First-principles data

[MACE-MPA-0 (machine-learned potential)] tetragonal Co3B in I-42m: bulk modulus = 245 GPa
[PET-OMAD-S+D3(BJ) (machine-learned potential)] monoclinic SbI2 in C2/m: bulk modulus = 22 GPa
[PET-OMat-S (machine-learned potential)] Ta2MoGe2Si4 in C2: bulk modulus = 178 GPa
[HSE06+D3(BJ)] cubic NbS2 in Pa-3: bulk modulus = 142 GPa; vs measured: NbS2 (phase not stated): bulk modulus 57 GPa